Computed values

amorphous SiO2 of low density, reaction Si-O + H2O → Si-OH + H-O of one molecule with one Si-O bond, at one 1.63 Å bond picked as typical, with the attacked Si bonded to 4 O, and the leaving O to 2 Si at an angle of 127° to the bond / r2SCAN+rVV10 (remark: this method missed its lab check on reaction energies; the glass is a bond-switching model; other bonds change too) / ΔGr (T = 25 °C, pi = 1 bar for every gas) 0.92 eV / ΔGr (T = 400 °C, pi = 1 bar for every gas) 1.55 eV / ΔGr (T = 900 °C, pi = 1 bar for every gas) 2.35 eV
Si3N4 in the amorphous state, reaction Si-N + H2S → Si-SH + H-N of one molecule with one Si-N bond, at one 1.65 Å bond picked for a low transition state and for a low product, with the attacked Si bonded to 4 N, and the leaving N to 3 Si at angles of 118° and 132° to the bond / r2SCAN+rVV10 (remark: this method missed its lab check on reaction energies; a learned potential made the glass; the molecule splits at another bond first; the attacked bond doesn't fully break) / ΔGr (T = 25 °C, pi = 1 bar for every gas) 1.08 eV / ΔGr (T = 400 °C, pi = 1 bar for every gas) 1.77 eV / ΔGr (T = 900 °C, pi = 1 bar for every gas) 2.67 eV
amorphous Ta2O5, reaction Ta-O + HF → Ta-F + H-O of one molecule with one Ta-O bond, at one 1.9 Å bond picked as typical, with the attacked Ta bonded to 6 O, and the leaving O to 3 Ta at angles of 125° and 140° to the bond / r2SCAN+rVV10 (remark: this method missed its lab check on reaction energies; a learned potential made the glass; the search is unsure in glasses with a metal; the molecule splits at another bond first; the attacked bond doesn't fully break) / ΔGr (T = 25 °C, pi = 1 bar for every gas) 0.95 eV / ΔGr (T = 400 °C, pi = 1 bar for every gas) 1.55 eV / ΔGr (T = 900 °C, pi = 1 bar for every gas) 2.33 eV
amorphous silicon nitride with excess silicon and 13 at.% incorporated H (SiN:H, simulated as Si52N56H16), reaction Si-N + NH3 → Si-NH2 + H-N of one molecule with one Si-N bond, at one 1.75 Å bond picked for a low transition state, with the attacked Si bonded to 3 N and 1 Si, and the leaving N to 1 H and 2 Si at angles of 109° and 123° to the bond / r2SCAN+rVV10 (remark: this method missed its lab check on reaction energies; the glass is a bond-switching model; the attacked bond doesn't fully break) / ΔGr (T = 25 °C, pi = 1 bar for every gas) 0.13 eV / ΔGr (T = 400 °C, pi = 1 bar for every gas) 0.74 eV / ΔGr (T = 900 °C, pi = 1 bar for every gas) 1.51 eV
amorphous SiBCN (hydrogen content 8 at.%, cell composition Si28B24N54C8H10), reaction B-C + H2 → B-H + H-C of one molecule with one B-C bond, at one 1.61 Å bond picked as typical, with the attacked B bonded to 2 N and 1 C, and the leaving C to 1 B and 3 Si at angles of 102°, 110° and 132° to the bond / r2SCAN+rVV10 (remark: this method missed its lab check on reaction energies; the glass is a bond-switching model; this glass's gap and easiest reactions may be those of defects) / ΔGr (T = 25 °C, pi = 1 bar for every gas) 0.81 eV / ΔGr (T = 400 °C, pi = 1 bar for every gas) 1.31 eV / ΔGr (T = 900 °C, pi = 1 bar for every gas) 1.99 eV
p-OSG (SiCOH) with 2 CH3 per 3 Si (cell composition Si27C18O45H54), reaction Si-CH3 + H2O → Si-OH + CH4 of one molecule with one Si-CH3 bond, at one 1.84 Å bond picked for a low product, with the attacked Si bonded to 3 O and 1 C, and the leaving C to 3 H and 1 Si at angles of 110°, 111° and 111° to the bond / r2SCAN+rVV10 (remark: this method missed its lab check on reaction energies; the glass is a bond-switching model) / ΔrG at 25 °C and gas partial pressures of 1 bar each, with the by-product released as a gas -1.22 eV / ΔrG at 400 °C and gas partial pressures of 1 bar each, with the by-product released as a gas -1.14 eV / ΔrG at 900 °C and gas partial pressures of 1 bar each, with the by-product released as a gas -1.01 eV
Zr2Al2O7 in the amorphous state, reaction Al-O + NH3 → Al-NH2 + H-O of one molecule with one Al-O bond, at one 1.96 Å bond picked as typical, with the attacked Al bonded to 5 O, and the leaving O to 1 Al and 2 Zr at angles of 102° and 139° to the bond / r2SCAN+rVV10 (remark: this method missed its lab check on reaction energies; a learned potential made the glass; other bonds change too; the search is unsure in glasses with a metal; the attacked bond doesn't fully break) / ΔGr (T = 25 °C, pi = 1 bar for every gas) 2.20 eV / ΔGr (T = 400 °C, pi = 1 bar for every gas) 2.87 eV / ΔGr (T = 900 °C, pi = 1 bar for every gas) 3.73 eV
a-SiOC (9 at.% C, H-free, Si42C10O64 supercell), reaction Si-O + HF → Si-F + H-O of one molecule with one Si-O bond, at one 1.6 Å bond picked as typical, with the attacked Si bonded to 3 O and 1 C, and the leaving O to 2 Si at an angle of 131° to the bond / r2SCAN+rVV10 (remark: this method missed its lab check on reaction energies; the glass is a bond-switching model; the attacked bond doesn't fully break) / ΔGr (T = 25 °C, pi = 1 bar for every gas) 1.07 eV / ΔGr (T = 400 °C, pi = 1 bar for every gas) 1.67 eV / ΔGr (T = 900 °C, pi = 1 bar for every gas) 2.45 eV
amorphous SiOCN (hydrogen content 11 at.%, cell composition Si40O40N18C10H14), reaction Si-N + HF → Si-F + H-N of one molecule with one Si-N bond, at one 1.73 Å bond picked for a low transition state, with the attacked Si bonded to 3 O and 1 N, and the leaving N to 1 H and 2 Si at angles of 116° and 116° to the bond / r2SCAN+rVV10 (remark: this method missed its lab check on reaction energies; the glass is a bond-switching model) / ΔGr (T = 25 °C, pi = 1 bar for every gas) -0.07 eV / ΔGr (T = 400 °C, pi = 1 bar for every gas) 0.49 eV / ΔGr (T = 900 °C, pi = 1 bar for every gas) 1.21 eV
amorphous SiCN:H dielectric whose H atomic fraction is 21% (represented by Si46N32C26H28), reaction Si-H + H2O → Si-OH + H2 of one molecule with one Si-H bond, at one 1.49 Å bond picked as typical, with the attacked Si bonded to 1 H, 1 N and 2 C, and the leaving H to 1 Si / r2SCAN+rVV10 (remark: this method missed its lab check on reaction energies; the glass is a bond-switching model; other bonds change too; this glass's gap and easiest reactions may be those of defects) / ΔrG at 25 °C and gas partial pressures of 1 bar each, with the by-product released as a gas -0.96 eV / ΔrG at 400 °C and gas partial pressures of 1 bar each, with the by-product released as a gas -0.84 eV / ΔrG at 900 °C and gas partial pressures of 1 bar each, with the by-product released as a gas -0.74 eV
borophosphosilicate glass with three B and two P to 14 Si (modelled as Si28B6P4O75), reaction P=O + NH3 → P(NH2)-OH of one molecule with one P=O bond, at one 1.45 Å bond picked for a low transition state, with the attacked P bonded to O at 1.45, O at 1.56, O at 1.57 and O at 1.58 Å, and the double bond's O to P at 1.45 Å, the 2nd of 2 such / r2SCAN+rVV10 (remark: this method missed its lab check on reaction energies; the glass is a bond-switching model) / ΔGr (T = 25 °C, pi = 1 bar for every gas) 0.90 eV / ΔGr (T = 400 °C, pi = 1 bar for every gas) 1.50 eV / ΔGr (T = 900 °C, pi = 1 bar for every gas) 2.26 eV
OSG (SiCOH) with a Si-CH2-Si to Si-O-Si ratio of 1:3 (Si32C16O48H32 cell), reaction Si-O + H2 → Si-H + H-O of one molecule with one Si-O bond, at one 1.62 Å bond picked as typical, with the attacked Si bonded to 3 O and 1 C, and the leaving O to 2 Si at an angle of 138° to the bond / r2SCAN+rVV10 (remark: this method missed its lab check on reaction energies; the glass is a bond-switching model) / ΔGr (T = 25 °C, pi = 1 bar for every gas) 2.54 eV / ΔGr (T = 400 °C, pi = 1 bar for every gas) 3.03 eV / ΔGr (T = 900 °C, pi = 1 bar for every gas) 3.69 eV
P-doped silica glass (PSG, atomic P/Si = 1/8, Si32P4O74 supercell), reaction P-O + HF → P-F + H-O of one molecule with one P-O bond, at one 1.55 Å bond picked as typical, with the attacked P bonded to 4 O, and the leaving O to 1 P and 1 Si at an angle of 147° to the bond / r2SCAN+rVV10 (remark: this method missed its lab check on reaction energies; the glass is a bond-switching model) / ΔGr (T = 25 °C, pi = 1 bar for every gas) 0.38 eV / ΔGr (T = 400 °C, pi = 1 bar for every gas) 0.96 eV / ΔGr (T = 900 °C, pi = 1 bar for every gas) 1.70 eV
La2Si2O7 in the amorphous state, reaction Si-O + H2O → Si-OH + H-O of one molecule with one Si-O bond, at one 1.61 Å bond picked for a low transition state, with the attacked Si bonded to 4 O, and the leaving O to 1 Si and 2 La at angles of 115° and 144° to the bond / r2SCAN+rVV10 (remark: this method missed its lab check on reaction energies; a learned potential made the glass; other bonds change too; the search is unsure in glasses with a metal; the attacked bond doesn't fully break) / ΔGr (T = 25 °C, pi = 1 bar for every gas) 0.41 eV / ΔGr (T = 400 °C, pi = 1 bar for every gas) 1.03 eV / ΔGr (T = 900 °C, pi = 1 bar for every gas) 1.81 eV
hydrogenated amorphous silicon carbide (a-SiC:H, 42 at.% H, Si40C44H60 cell), reaction Si-H + H2O → Si-OH + H2 of one molecule with one Si-H bond, at one 1.48 Å bond picked as typical, with the attacked Si bonded to H at 1.48, C at 1.87, C at 1.89 and C at 1.90 Å, and the leaving H to 1 Si / r2SCAN+rVV10 (remark: this method missed its lab check on reaction energies; the glass is a bond-switching model) / ΔrG at 25 °C and gas partial pressures of 1 bar each, with the by-product released as a gas -0.77 eV / ΔrG at 400 °C and gas partial pressures of 1 bar each, with the by-product released as a gas -0.66 eV / ΔrG at 900 °C and gas partial pressures of 1 bar each, with the by-product released as a gas -0.57 eV
amorphous SiCN:H dielectric whose H atomic fraction is 39% (represented by Si36N22C28H54), reaction Si-CH3 + HBr → Si-Br + CH4 of one molecule with one Si-CH3 bond, at one 1.87 Å bond picked as typical, with the attacked Si bonded to 1 H and 3 C, and the leaving C to 3 H and 1 Si at angles of 105°, 113° and 114° to the bond / r2SCAN+rVV10 (remark: this method missed its lab check on reaction energies; the glass is a bond-switching model) / ΔrG at 25 °C and gas partial pressures of 1 bar each, with the by-product released as a gas -1.11 eV / ΔrG at 400 °C and gas partial pressures of 1 bar each, with the by-product released as a gas -1.08 eV / ΔrG at 900 °C and gas partial pressures of 1 bar each, with the by-product released as a gas -1.02 eV
amorphous ZrO2, reaction Zr-O + H2O → Zr-OH + H-O of one molecule with one Zr-O bond, at one 2.05 Å bond picked as typical, with the attacked Zr bonded to 6 O, and the leaving O to 3 Zr at angles of 99° and 125° to the bond / r2SCAN+rVV10 (remark: this method missed its lab check on reaction energies; a learned potential made the glass; other bonds change too; the search is unsure in glasses with a metal; the attacked bond doesn't fully break) / ΔGr (T = 25 °C, pi = 1 bar for every gas) 0.50 eV / ΔGr (T = 400 °C, pi = 1 bar for every gas) 1.18 eV / ΔGr (T = 900 °C, pi = 1 bar for every gas) 2.05 eV
methylated silica glass (SiCOH) with equal numbers of methyl groups and Si atoms (simulation cell Si22C22O33H66), reaction Si-CH3 + HF → Si-F + CH4 of one molecule with one Si-CH3 bond, at one 1.85 Å bond picked for a low transition state, with the attacked Si bonded to 2 O and 2 C, and the leaving C to 3 H and 1 Si at angles of 111°, 111° and 113° to the bond / r2SCAN+rVV10 (remark: this method missed its lab check on reaction energies; the glass is a bond-switching model) / ΔrG at 25 °C and gas partial pressures of 1 bar each, with the by-product released as a gas -1.60 eV / ΔrG at 400 °C and gas partial pressures of 1 bar each, with the by-product released as a gas -1.56 eV / ΔrG at 900 °C and gas partial pressures of 1 bar each, with the by-product released as a gas -1.48 eV
fluorinated silica glass (SiOF) at 7 at.% F (simulated as Si36F8O68), reaction Si-O + NH3 → Si-NH2 + H-O of one molecule with one Si-O bond, at one 1.62 Å bond picked as typical, with the attacked Si bonded to 4 O, and the leaving O to 2 Si at an angle of 142° to the bond / r2SCAN+rVV10 (remark: this method missed its lab check on reaction energies; the glass is a bond-switching model) / ΔGr (T = 25 °C, pi = 1 bar for every gas) 1.37 eV / ΔGr (T = 400 °C, pi = 1 bar for every gas) 1.98 eV / ΔGr (T = 900 °C, pi = 1 bar for every gas) 2.74 eV
a-C:H (36 at.% H, C96H54), reaction C=C + H2O → C(OH)-CH of one molecule with one C=C bond, at one 1.34 Å bond picked for a low transition state, with the attacked C bonded to 3 C, and the double bond's other C to 1 H and 2 C at angles of 116° and 128° to the bond / r2SCAN+rVV10 (remark: this method missed its lab check on reaction energies; the glass is a bond-switching model) / ΔGr (T = 25 °C, pi = 1 bar for every gas) 0.03 eV / ΔGr (T = 400 °C, pi = 1 bar for every gas) 0.68 eV / ΔGr (T = 900 °C, pi = 1 bar for every gas) 1.53 eV
organosilicate glass (SiCOH) with one methyl group to three Si (modelled as Si30C10O55H30), reaction Si-CH3 + HF → Si-F + CH4 of one molecule with one Si-CH3 bond, at one 1.83 Å bond picked for a low transition state, with the attacked Si bonded to 3 O and 1 C, and the leaving C to 3 H and 1 Si at angles of 109°, 111° and 113° to the bond / r2SCAN+rVV10 (remark: this method missed its lab check on reaction energies; the glass is a bond-switching model) / ΔrG at 25 °C and gas partial pressures of 1 bar each, with the by-product released as a gas -1.45 eV / ΔrG at 400 °C and gas partial pressures of 1 bar each, with the by-product released as a gas -1.41 eV / ΔrG at 900 °C and gas partial pressures of 1 bar each, with the by-product released as a gas -1.32 eV
Si2N2O in the amorphous state, reaction Si-O + NH3 → Si-NH2 + H-O of one molecule with one Si-O bond, at one 1.63 Å bond picked for a low transition state, with the attacked Si bonded to 3 O and 1 N, and the leaving O to 2 Si at an angle of 120° to the bond / r2SCAN+rVV10 (remark: this method missed its lab check on reaction energies; a learned potential made the glass; the attacked bond doesn't fully break) / ΔGr (T = 25 °C, pi = 1 bar for every gas) 0.22 eV / ΔGr (T = 400 °C, pi = 1 bar for every gas) 0.86 eV / ΔGr (T = 900 °C, pi = 1 bar for every gas) 1.65 eV
HfAl2O5 in the amorphous state, reaction Hf-O + HF → Hf-F + H-O of one molecule with one Hf-O bond, at one 2.29 Å bond picked as typical, with the attacked Hf bonded to 7 O, and the leaving O to 3 Hf at angles of 94° and 103° to the bond / r2SCAN+rVV10 (remark: this method missed its lab check on reaction energies; a learned potential made the glass; other bonds change too; the search is unsure in glasses with a metal; the molecule falls apart with no barrier) / ΔGr (T = 25 °C, pi = 1 bar for every gas) -0.21 eV / ΔGr (T = 400 °C, pi = 1 bar for every gas) 0.39 eV / ΔGr (T = 900 °C, pi = 1 bar for every gas) 1.16 eV
AlN in the amorphous state, reaction Al-N + HF → Al-F + H-N of one molecule with one Al-N bond, at one 1.9 Å bond picked as typical, with the attacked Al bonded to 4 N, and the leaving N to 4 Al at angles of 112°, 116° and 121° to the bond / r2SCAN+rVV10 (remark: this method missed its lab check on reaction energies; a learned potential made the glass; other bonds change too; the search is unsure in glasses with a metal; the molecule falls apart with no barrier; the attacked bond doesn't fully break) / ΔGr (T = 25 °C, pi = 1 bar for every gas) 0.75 eV / ΔGr (T = 400 °C, pi = 1 bar for every gas) 1.33 eV / ΔGr (T = 900 °C, pi = 1 bar for every gas) 2.09 eV
amorphous SnO2, reaction Sn-O + HF → Sn-F + H-O of one molecule with one Sn-O bond, at one 2.25 Å bond picked as typical, with the attacked Sn bonded to 6 O, and the leaving O to 3 Sn at angles of 106° and 118° to the bond / r2SCAN+rVV10 (remark: this method missed its lab check on reaction energies; a learned potential made the glass; other bonds change too; the search is unsure in glasses with a metal; the molecule splits at another bond first) / ΔGr (T = 25 °C, pi = 1 bar for every gas) 0.99 eV / ΔGr (T = 400 °C, pi = 1 bar for every gas) 1.59 eV / ΔGr (T = 900 °C, pi = 1 bar for every gas) 2.37 eV
amorphous HfSiO4, reaction Hf-O + HCl → Hf-Cl + H-O of one molecule with one Hf-O bond, at one 2.24 Å bond picked as typical, with the attacked Hf bonded to 6 O, and the leaving O to 1 Si and 2 Hf at angles of 104° and 127° to the bond / r2SCAN+rVV10 (remark: this method missed its lab check on reaction energies; a learned potential made the glass; other bonds change too; the search is unsure in glasses with a metal; the molecule splits at another bond first; the attacked bond doesn't fully break) / ΔGr (T = 25 °C, pi = 1 bar for every gas) 1.03 eV / ΔGr (T = 400 °C, pi = 1 bar for every gas) 1.62 eV / ΔGr (T = 900 °C, pi = 1 bar for every gas) 2.38 eV
SiOₓ glass (x = 1.5, simulated as Si44O66), reaction Si-O + HF → Si-F + H-O of one molecule with one Si-O bond, at one 1.65 Å bond picked for a low product, with the attacked Si bonded to 2 O and 2 Si, and the leaving O to 2 Si at an angle of 153° to the bond / r2SCAN+rVV10 (remark: this method missed its lab check on reaction energies; the glass is a bond-switching model) / ΔGr (T = 25 °C, pi = 1 bar for every gas) -0.21 eV / ΔGr (T = 400 °C, pi = 1 bar for every gas) 0.32 eV / ΔGr (T = 900 °C, pi = 1 bar for every gas) 1.00 eV
GeS2 in the amorphous state, reaction Ge-S + HF → Ge-F + H-S of one molecule with one Ge-S bond, at one 2.26 Å bond picked as typical, with the attacked Ge bonded to 4 S, and the leaving S to 2 Ge at an angle of 82° to the bond / r2SCAN+rVV10 (remark: this method missed its lab check on reaction energies; a learned potential made the glass) / ΔGr (T = 25 °C, pi = 1 bar for every gas) 0.26 eV / ΔGr (T = 400 °C, pi = 1 bar for every gas) 0.79 eV / ΔGr (T = 900 °C, pi = 1 bar for every gas) 1.46 eV
TiO2 in the amorphous state, reaction Ti-O + HF → Ti-F + H-O of one molecule with one Ti-O bond, at one 1.79 Å bond picked for a low product, with the attacked Ti bonded to 5 O, and the leaving O to 2 Ti at an angle of 138° to the bond / r2SCAN+rVV10 (remark: this method missed its lab check on reaction energies; a learned potential made the glass; other bonds change too; the search is unsure in glasses with a metal; the attacked bond doesn't fully break) / ΔGr (T = 25 °C, pi = 1 bar for every gas) -0.82 eV / ΔGr (T = 400 °C, pi = 1 bar for every gas) -0.25 eV / ΔGr (T = 900 °C, pi = 1 bar for every gas) 0.48 eV
Si4O5N2 in the amorphous state, reaction Si-O + HF → Si-F + H-O of one molecule with one Si-O bond, at one 1.62 Å bond picked as typical, with the attacked Si bonded to 4 O, and the leaving O to 2 Si at an angle of 131° to the bond / r2SCAN+rVV10 (remark: this method missed its lab check on reaction energies; a learned potential made the glass) / ΔGr (T = 25 °C, pi = 1 bar for every gas) 0.71 eV / ΔGr (T = 400 °C, pi = 1 bar for every gas) 1.28 eV / ΔGr (T = 900 °C, pi = 1 bar for every gas) 2.02 eV
amorphous La2O3, reaction La-O + HF → La-F + H-O of one molecule with one La-O bond, at one 2.39 Å bond picked as typical, with the attacked La bonded to 6 O, and the leaving O to 4 La at angles of 91°, 99° and 159° to the bond / r2SCAN+rVV10 (remark: this method missed its lab check on reaction energies; a learned potential made the glass; other bonds change too; the search is unsure in glasses with a metal; the molecule falls apart with no barrier; the attacked bond doesn't fully break) / ΔGr (T = 25 °C, pi = 1 bar for every gas) -1.06 eV / ΔGr (T = 400 °C, pi = 1 bar for every gas) -0.53 eV / ΔGr (T = 900 °C, pi = 1 bar for every gas) 0.16 eV
ZrSiO4 in the amorphous state, reaction Zr-O + H2O → Zr-OH + H-O of one molecule with one Zr-O bond, at one 1.99 Å bond picked as typical, with the attacked Zr bonded to 8 O, and the leaving O to 1 Si and 1 Zr at an angle of 160° to the bond / r2SCAN+rVV10 (remark: this method missed its lab check on reaction energies; a learned potential made the glass; other bonds change too; the search is unsure in glasses with a metal; the attacked bond doesn't fully break) / ΔGr (T = 25 °C, pi = 1 bar for every gas) 1.35 eV / ΔGr (T = 400 °C, pi = 1 bar for every gas) 2.00 eV / ΔGr (T = 900 °C, pi = 1 bar for every gas) 2.85 eV